compound, space group, case, theory, remark, result
gas-phase reaction Pd(iPr-amd)2 + H2O → Pd(OH)(iPr-amd) + HiPr-amd, -, "iPr-amd: N,N'-diisopropylacetamidinato", ωB97M-V//PBE0-D3(BJ), not checked against measurements, enthalpy change of the reaction at 298 K 108.7 kJ mol⁻¹; ΔG_rxn at 298 K and 1 bar 87 kJ mol⁻¹; ΔG_rxn at 500 K and 1 bar 72 kJ mol⁻¹; ΔG_rxn at 700 K and 1 bar 56 kJ mol⁻¹
HfZrO₄, "Pc, monoclinic", "native O interstitial, polar orthorhombic phase, Hf and Zr in alternate (001) planes, charge +1, spin 1/2, about C1 symmetry, nucleus: O with 2 Hf at 2.06 to 2.16 Å and 1 Zr at 2.14 Å, 2.54 Å from the atom with the most spin", HSE06, this charge is never the stable one, p-orbital spin population in the atom's PAW sphere 0.030 electrons
hexagonal ZnO (P63mc) with H substituting for 6.25% of the O atoms (2.6×10²¹ cm⁻³), -, "ordered neutral dopants, r2SCAN lattice parameters of the pristine host, site symmetry 3m, spin-orbit coupling neglected", r²SCAN, "not checked against measurements; another form is close in energy, and other methods may prefer it", "unfolded spectral weight at the Fermi wave vector k_F 59 %; H character of the band at the Fermi surface 2.1 %; projected weight of the undoped band on the atom to be replaced, at the Fermi surface 3.7 %"
antipolar Pbca ZrO₂ (201) slab in vacuum (5 cation layers), -, "indices based on a 10.1 × 5.3 × 5.1 Å unit cell, bare surfaces", r2SCAN+rVV10, not checked against measurements; it may have no barrier to the lower form; only metastable, magnitude of the in-plane cation–anion polar displacement at the film center 0.069 Å; absolute out-of-plane polar displacement of the cations with respect to the anions at mid-film 0.009 Å
substitutional N on the O site in amorphous In-Zn-O (In:Zn = 1:1), -, -, r²SCAN, "a learned potential made the glass; not checked against measurements, and a related check on crystals missed", "standard deviation over sites of the reaction energy for filling the O vacancy from ½N₂ (charge 0 when empty, -1 when filled, Fermi level at the CBM) 0.32 eV; standard deviation over sites of the reaction energy for filling the O vacancy from ½N₂ (charge +2 when empty, -1 when filled, Fermi level at the CBM) 0.53 eV"
otherwise adsorbate-free Si(001)-(2×1), -, "reaction GeH3* → GeH2* + H* (decomposition of an adsorbed fragment; the group's H moves to a surface Si atom that is three or more bonds from its site, and its Ge atom bonds to a surface Si atom that is two bonds from its site) at the two atoms of one dimer (Ge-GeH3 and Ge-H), 2.36 nm² slab cell", transition-state theory on HSE06-D3(BJ)//r2SCAN+rVV10, r2SCAN+rVV10 missed its lab check on barriers; a bare dimer is flat rather than buckled in some state; a lower path may exist; a spin crossing wasn't calculated; a structure isn't fully relaxed, "log₁₀ of the first-order rate constant for barrier crossing at 400 °C, in s⁻¹ 8.0; log₁₀ of the first-order rate constant for barrier crossing at 600 °C, in s⁻¹ 9.1; log₁₀ of the first-order rate constant for barrier crossing at 800 °C, in s⁻¹ 9.8; log₁₀ of the first-order rate constant for barrier crossing at 1000 °C, in s⁻¹ 10.3"
the reaction COOH* → CO2* + H* on Ni(111), -, -, rev-vdW-DF2, not checked against measurements, ΔE of reaction with adsorbates at infinite separation -0.15 eV
non-crystalline In-Ga oxide of metal composition In:Ga = 1:1, -, "In atom (bonded to 6 O; 3.88 Å from the defect) at an O vacancy holding two H (charge 0; as two H on metals; the missing O was bonded to 1 In and 2 Ga; nearest metals Ga at 1.8 Å, In at 2.1 Å, Ga at 2.9 Å, Ga at 3.0 Å and Ga at 3.3 Å)", HSE06 on r2SCAN geometries, "such values missed their lab check, which had only other elements; a learned potential made the glass; includes a lasting rearrangement of the glass", QCC C_Q for In-115 -255 MHz
SiBr3I adsorbed on Si-terminated tetragonal WSi2(112), -, -, rev-vdW-DF2, an adsorbate has partly split, "d_min(Br–Si), adsorbate Br to surface Si 2.37 Å; d_min(I–Si), adsorbate I to surface Si 2.56 Å; longest Br-Si bond length in the adsorbate 2.75 Å; Si-I bond length of the adsorbed species 2.98 Å"
InGaZnO₄, "P2/m, monoclinic", "Si–vacancy defect pair (Si_Ga–v_In), Ga/Zn row ordering, q = -2, In site with 6 In–O bonds of 2.15–2.21 Å", r²SCAN, such values missed their lab check, "defect-induced change in the 1s binding energy of one oxygen atom 1.1 Å from the center of the defect (initial-state model, relative to the perfect crystal) -0.91 eV; defect-induced change in the 1s binding energy of one oxygen atom 1.9 Å from the center of the defect (initial-state model, relative to the perfect crystal) -0.17 eV; initial-state O 1s core-level binding-energy shift relative to the perfect crystal (single atom 2.7 Å from the defect center, lower value of the 2 inequivalent sites at that distance) -1.64 eV; O 1s BE shift vs. defect-free bulk in the initial-state approximation (single atom 2.7 Å from the defect centre, higher-valued of 2 environments at this distance) -1.38 eV; initial-state O 1s core-level binding-energy shift relative to the perfect crystal (single atom 2.9 Å from the defect center, lower value of the 2 inequivalent sites at that distance) -0.22 eV; O 1s BE shift vs. defect-free bulk in the initial-state approximation (single atom 2.9 Å from the defect centre, higher-valued of 2 environments at this distance) -0.02 eV"
gaseous [LiBr]2, -, name: lithium bromide dimer, B2GP-PLYP-D3(BJ)//ωB97X-D3(BJ), not checked against measurements, VIE 9.87 eV; AIE 8.92 eV; vertical electron affinity 0.12 eV; adiabatic EA (anion rearranges during geometry optimization) 0.21 eV; vertical detachment energy of the isomerized anion 1.46 eV
RP Ca₂SnO₄, -, "stress-free, space group Pbca, the ideal Ruddlesden-Popper cell's axes a ≤ b", LDA, the same calculation in r2SCAN+rVV10 missed its lab check, frequency of the soft mode polarized along a 308 1/cm; soft-mode frequency along the b axis 308 1/cm; soft-mode frequency ω_s in the c direction 204 1/cm; proportion of the ionic dielectric response along a arising from the soft phonon 0.28; fractional soft-mode contribution to ε_ion along b 0.28; relative contribution of the soft mode to the lattice dielectric constant along c 0.31
a-SiO₂ with a surface OH coverage of 4.1 per nm², -, "reaction Ru(PhEt)(Et-chd) → Ru(PhEt)* + Et-chd (Ru(PhEt)(Et-chd) = (1-ethyl-1,4-cyclohexadiene)(ethylbenzene)ruthenium) at a full inhibitor layer of (dimethylamino)trimethylsilane (bound by SiMe3(NMe2) + H* → SiC3H9* + C2H7N; 2.8 per nm²), 1.45 nm² surface unit cell, gas-phase pressure of 10 Pa", transition-state theory on r2SCAN+rVV10, "not checked against measurements; a higher saddle may lie on the way; crowded by its periodic images; from a constrained structure, not a true saddle; one patch of a glass that a learned potential made; other bonds change too; the constraint may raise the top; the slab has a lower form; the top is only rough; with estimated vibrations", "log10(net TOF / s⁻¹) at 150 °C, without competing reactions -43.2; log10(net TOF / s⁻¹) at 250 °C, without competing reactions -35.4; log10(net TOF / s⁻¹) at 350 °C, without competing reactions -30.0"
the gas-phase dissociation TaOF → TaF + O, -, -, PBE0-D3(BJ)//ωB97X-D3(BJ), not checked against measurements, energy required to break the bond at T = 0 K 7.82 eV
gas-phase DEA channel CH₂FCF₃ + e⁻ → CF₃ + CH₂F⁻, -, "parent molecule: 1,1,1,2-tetrafluoroethane", B2GP-PLYP-D3(BJ)//ωB97X-D3(BJ), not checked against measurements, 0 K thermochemical threshold energy 3.94 eV
second transition state in the aqueous cleavage of the Si-O bond of Si(OH)3-OPO(OH)2 (a cluster model of phosphosilicate glass) by H3PO4, -, "3 further explicit waters, etchant at 1 mol/L, associative path; at this point: Si-O breaks", B3LYP-D4/C-PCM, -, length of the Si–O bond to the leaving group 2.128 Å; modulus of the imaginary frequency ω_i 107 1/cm
gas-phase dissociative ionization e⁻ + AlH2(OtBu) → AlH(OtBu)⁺ (rearranged) + H + 2 e⁻, -, -, B2GP-PLYP-D3(BJ)//ωB97X-D3(BJ), not checked against measurements, 0 K thermochemical threshold energy 10.10 eV
polar orthorhombic (Pca21) Hf0.5Zr0.5O2 with Sc on 18.8% of the cation sites and compensating vacancies on 4.69% of the O sites, -, "stress-free, one quasi-random Hf13Zr13Sc6O61 cell, single domain, axis 1 the long one and 3 along the polarization as counted from fluorite", r²SCAN, not checked against measurements; the polar phase is strongly distorted; a more distorted form of the stress-free polar phase is lower; functionals disagree widely, "effective piezoelectric coefficient d33,f of a clamped film along c 1.92 pm/V"
pristine α-Al₂O₃(0001), -, "surface O atom (bonded to 3 Al, and to Si of the adsorbate; 0.1 Å below the adsorbate-free surface's top heavy atom; one of 3 alike) beside reacted SiH2 (split into Si (on O) and 2 × H (on Al)), θ = 0.73 nm⁻²", r2SCAN on r2SCAN+rVV10 geometries, other products may be lower, O Bader charge (ground state) -1.70 e; Bader charge of O with the core hole (hole charge included) -1.00 e; max–min spread in initial-state O 1s chemical shifts among like atoms 0.27 eV
"bare, unpassivated (110) RuAl", -, "O atom (in CO; bonded to C) of reacted Cr(CO)6 (split into C5CrO5 (on Al and Ru) and CO (on Al and Ru)), θ = 1.00 nm⁻²", r2SCAN ΔSCF on r2SCAN+rVV10 geometries, "its lab check passed, but had no case like this; other products may be lower", Fermi-referenced O 1s XPS binding energy calibrated to a single measured peak 530.72 eV
amorphous MoO₃ with 4.1 OH/nm² (model of the native oxide on Mo), -, "MoCl5 adsorbed on a full inhibitor layer of butanethiol (bound by BuSH + OH* → C4H9S* + H2O; 4.1 per nm²), less one molecule per cell,, lateral cell area: 1.46 nm²", r2SCAN+rVV10, not checked against measurements; one patch of a glass that a learned potential made, non-dissociative adsorption energy (negative if bound) -0.87 eV
wurtzite ZnO, -, "vacancy–H defect pair (v_Zn–Hᵢ), charge +1, spin 1, about Cs symmetry, nucleus: Zn with 4 O at 1.94 to 2.01 Å, 2.01 Å from the atom with the most spin, mean of 2 alike, the higher in isotropic coupling's size of 2 such", r2SCAN on HSE06 geometries, the isotropic part lacks core polarization, ⁶⁷Zn isotropic hyperfine interaction A_iso -9.69 MHz; b(⁶⁷Zn) (hyperfine convention A∥ = a + 2b) -0.95 MHz
bare monoclinic-phase HfO₂ (1̄11) substrate, -, "F atom (in F5Mo; bonded to Mo; one of 3 alike) of reacted MoF6 (split into F5Mo (on Hf and O) and F (on Hf)), θ = 0.76 nm⁻²", PBEsol ΔSCF on r2SCAN+rVV10 geometries, "not checked against measurements; other products may be lower; less sure, as electrons probably drifted into a level that the hole pulls down", F 1s binding energy shift relative to F bonded to Mo in gas-phase MoF₆ -2.79 eV
single gas-phase pair of neutral Ne and Kr atoms, -, "lowest-energy state found, with respect to the isolated atoms", scalar-relativistic CCSD(T), the same calculation in r2SCAN missed its lab check on noble gases' repulsion below 80 eV, E_int at R = 0.15 Å 11869.1 eV; E_int at R = 0.2 Å 6945.0 eV; E_int at R = 0.25 Å 4405.5 eV; E_int at R = 0.3 Å 2895.7 eV; E_int at R = 0.35 Å 1971.2 eV; E_int at R = 0.4 Å 1388.1 eV
AlCpCl adsorbed on Al-terminated Al3Ti(110), -, -, RPBE//rev-vdW-DF2, the same calculation in rev-vdW-DF2 missed its lab check, "E_form using solid Al and CH₄, HCl and H₂ gases as references 4.72 eV"
"dissociative attachment of a free electron to InCl(OH)₂ (gas phase, products In(OH)₂⁻ and Cl)", -, -, CCSD(T)//ωB97X-D3(BJ), not checked against measurements, 0 K thermochemical threshold energy 1.32 eV
alpha-MoSi₂, -, As replacing Si, PBEsol, not checked against measurements, "lowest principal elastic dipole moment (positive sign: defect expands the lattice) 0.9 eV; intermediate eigenvalue of the elastic dipole tensor (positive for lattice expansion) 4.7 eV; elastic dipole tensor, max. principal value (> 0 for expansion) 4.7 eV"
Zn(C₂H₅)F(ads) → Zn(C₂H₅)(ads) + F(ads) on the Rh(111) surface, -, -, optB88-vdW//rev-vdW-DF2, this method puts whole depositions too far uphill, ΔE of reaction with adsorbates at infinite separation 0.18 eV
reaction intermediate for cleavage of the Ga–N bond in GaCl₂(H₂O)-NH₂ (GaN cluster model) by HBr in aqueous solution, -, "3 further explicit waters, etchant at 1 mol/L, its parts already together, a path on which the metal first binds the new group; at this point: with the bond whole and a new group other than water on the metal", ωB97M-V/SMD//B3LYP-D4, -, Wiberg bond index of the Ga–N bond to the leaving group 0.51; q_IAO(central Ga) 0.84 e; IAO atomic charge on the departing N atom -0.79 e; Ga-Br Wiberg bond order (new bond) 0.90
one excess Ru atom in organosilicate low-k dielectric (SiCOH) with 1/4 of bridges as CH₂, -, "charge state q = +1, lowest-energy site per supercell, averaged over supercells", r²SCAN, the glass is a bond-switching model, net atomic charge of Ru from Bader analysis 0.79 e; total spin magnetic moment 3 μ_B
the gas-phase dissociative ionization e⁻ + GeCl2(OH2) → GeCl2⁺ + H2O + 2 e⁻, -, -, r2SCAN-D4//ωB97X-D3(BJ), not checked against measurements, 0 K thermochemical threshold energy 10.56 eV
hydroxylated bixbyite Y₂O₃(111) with 3.1×10¹⁴ cm⁻² bridging OH groups, -, "reaction O-H* + HfCl4 → O-HfCl3* + HCl (first ligand exchange), 1.94 nm² slab cell", transition-state theory on rev-vdW-DF2//r2SCAN+rVV10, r2SCAN+rVV10 missed its lab check on barriers; a barrierless path may exist; a lower path may exist; the products lie above the transition state; the saddle may be that of another motion, log10 of the rate constant in s⁻¹ from the adsorbed state at 100 °C -4.6; log10 of the rate constant in s⁻¹ from the adsorbed state at 200 °C -0.7; log10 of the rate constant in s⁻¹ from the adsorbed state at 300 °C 1.9; log10 of the rate constant in s⁻¹ from the adsorbed state at 400 °C 3.7